Calculated properties

When HfNbRu2 (Fm-3m) is calculated with r2SCAN meta-GGA, the reflectance at 450 nm is 53 %, the reflectance at 550 nm is 53 %, the reflectance at 633 nm is 51 % and the reflectance at 650 nm is 51 %.

We ran r2SCAN meta-GGA on Ni2RhGe (P4/mmm) and found that its reflectance at 450 nm is 65 %, its reflectance at 550 nm is 63 %, its reflectance at 633 nm is 63 % and its reflectance at 650 nm is 63 %.

When Ru2Zn6Ge (C2/m) is calculated with r2SCAN meta-GGA, the reflectance at 450 nm is 48 %, the reflectance at 550 nm is 49 %, the reflectance at 633 nm is 48 % and the reflectance at 650 nm is 48 %.

We ran r2SCAN meta-GGA on Rh2GeAs (Pmc21) and found that its reflectance at 450 nm is 48 %, its reflectance at 550 nm is 53 %, its reflectance at 633 nm is 50 % and its reflectance at 650 nm is 50 %.

We ran r2SCAN meta-GGA on Sc6Sn2Sb (P-62m) and found that its reflectance at 450 nm is 44 %, its reflectance at 550 nm is 43 %, its reflectance at 633 nm is 47 % and its reflectance at 650 nm is 47 %.

When La3Rh2Cu4 (C2/m) is calculated with r2SCAN meta-GGA, the reflectance at 450 nm is 53 %, the reflectance at 550 nm is 57 %, the reflectance at 633 nm is 55 % and the reflectance at 650 nm is 55 %.

When Sc4In3Al (P4/mmm) is calculated with r2SCAN meta-GGA, the reflectance at 450 nm is 49 %, the reflectance at 550 nm is 47 %, the reflectance at 633 nm is 48 % and the reflectance at 650 nm is 48 %.

We ran r2SCAN meta-GGA on Nb2Cr (I4/mmm) and found that its reflectance at 450 nm is 59 %, its reflectance at 550 nm is 62 %, its reflectance at 633 nm is 61 % and its reflectance at 650 nm is 61 %.

When BaPdZn3 (Cmcm) is calculated with r2SCAN meta-GGA, the reflectance at 450 nm is 57 %, the reflectance at 550 nm is 63 %, the reflectance at 633 nm is 64 % and the reflectance at 650 nm is 64 %.

When NbO2 (C2/m) is calculated with r2SCAN meta-GGA, the reflectance at 450 nm is 18 %, the reflectance at 550 nm is 29 %, the reflectance at 633 nm is 26 % and the reflectance at 650 nm is 26 %.

We ran r2SCAN meta-GGA on Y8C3OSe3 (R-3m) and found that its reflectance at 450 nm is 28 %, its reflectance at 550 nm is 33 %, its reflectance at 633 nm is 31 % and its reflectance at 650 nm is 30 %.

When InNb4S8 (P63/mmc) is calculated with r2SCAN meta-GGA, the reflectance at 450 nm is 37 %, the reflectance at 550 nm is 34 %, the reflectance at 633 nm is 33 % and the reflectance at 650 nm is 33 %.

We ran r2SCAN meta-GGA on La4CNF2 (P2/m) and found that its reflectance at 450 nm is 17 %, its reflectance at 550 nm is 22 %, its reflectance at 633 nm is 35 % and its reflectance at 650 nm is 37 %.

We ran r2SCAN meta-GGA on PdAg (P-6m2) and found that its reflectance at 450 nm is 54 %, its reflectance at 550 nm is 52 %, its reflectance at 633 nm is 58 % and its reflectance at 650 nm is 58 %.

When BaIr4Si4 (I4/m) is calculated with r2SCAN meta-GGA, the reflectance at 450 nm is 43 %, the reflectance at 550 nm is 50 %, the reflectance at 633 nm is 51 % and the reflectance at 650 nm is 51 %.

When BaCa6Mg (R-3m) is calculated with r2SCAN meta-GGA, the reflectance at 450 nm is 64 %, the reflectance at 550 nm is 69 %, the reflectance at 633 nm is 73 % and the reflectance at 650 nm is 74 %.

When Rh5Zn6 (Immm) is calculated with r2SCAN meta-GGA, the reflectance at 450 nm is 51 %, the reflectance at 550 nm is 57 %, the reflectance at 633 nm is 58 % and the reflectance at 650 nm is 59 %.

When CoIr (R-3m) is calculated with r2SCAN meta-GGA, the reflectance at 450 nm is 66 %, the reflectance at 550 nm is 73 %, the reflectance at 633 nm is 73 % and the reflectance at 650 nm is 74 %.

We ran r2SCAN meta-GGA on La3RhAl (C2/m) and found that its reflectance at 450 nm is 51 %, its reflectance at 550 nm is 58 %, its reflectance at 633 nm is 58 % and its reflectance at 650 nm is 58 %.

We ran r2SCAN meta-GGA on MnFeZn2 (I4/mmm) and found that its reflectance at 450 nm is 48 %, its reflectance at 550 nm is 51 %, its reflectance at 633 nm is 53 % and its reflectance at 650 nm is 54 %.

We ran r2SCAN meta-GGA on PtTi3Se6 (R-3) and found that its reflectance at 450 nm is 39 %, its reflectance at 550 nm is 36 %, its reflectance at 633 nm is 44 % and its reflectance at 650 nm is 45 %.

When YPd6Cu5 (Cmmm) is calculated with r2SCAN meta-GGA, the reflectance at 450 nm is 56 %, the reflectance at 550 nm is 55 %, the reflectance at 633 nm is 55 % and the reflectance at 650 nm is 55 %.

When RhCu5 (C2/m) is calculated with r2SCAN meta-GGA, the reflectance at 450 nm is 60 %, the reflectance at 550 nm is 63 %, the reflectance at 633 nm is 66 % and the reflectance at 650 nm is 66 %.

When YMg3Ni2 (C2/m) is calculated with r2SCAN meta-GGA, the reflectance at 450 nm is 55 %, the reflectance at 550 nm is 57 %, the reflectance at 633 nm is 61 % and the reflectance at 650 nm is 61 %.